{"formula": "Sc₃TiMnP₅", "sg": "No. 194", "xc": "r2SCAN+rVV10", "volume per atom [Å³/atom]": 17}
{"formula": "Rb₁₃Fe₁₇O₃₂", "sg": "No. 1", "xc": "r2SCAN+U", "volume per atom [Å³/atom]": 17}
{"formula": "Mg₃B₂Te₆", "sg": "No. 167", "xc": "r²SCAN", "volume per atom [Å³/atom]": 35}
{"formula": "LaMg₂GaO₅", "sg": "No. 26", "xc": "r²SCAN", "volume per atom [Å³/atom]": 11}
{"formula": "CuPd₂O₃", "sg": "No. 67", "xc": "r2SCAN+U", "volume per atom [Å³/atom]": 12}
{"formula": "TlBaF₅", "sg": "No. 62", "xc": "r2SCAN+rVV10", "volume per atom [Å³/atom]": 15}
{"formula": "Ag2CuSbO4", "sg": "Cmmm", "xc": "r2SCAN+rVV10", "volume per atom [Å³/atom]": 14}
{"formula": "ZrMnP₂S", "sg": "No. 59", "xc": "r2SCAN+rVV10", "volume per atom [Å³/atom]": 17}
{"formula": "ScMgNi₅", "sg": "No. 166", "xc": "r²SCAN", "volume per atom [Å³/atom]": 13}
{"formula": "Sc₄B₃Bi", "sg": "No. 65", "xc": "r²SCAN", "volume per atom [Å³/atom]": 18}
{"formula": "BaNi₂TiO₆", "sg": "No. 2", "xc": "r2SCAN+U", "volume per atom [Å³/atom]": 11}
{"formula": "Ti3Mn2C", "sg": "R32", "xc": "r²SCAN", "volume per atom [Å³/atom]": 14}